Simulation summary

With r²SCAN, we obtain for hexagonal Li2O2 an electron effective mass including polaronic renormalisation of 2.6 m₀.
Calculations on SnBS3 [P21/c] with r2SCAN+rVV10 and r2SCAN yield an electron effective mass including polaronic renormalisation of 0.88 m₀.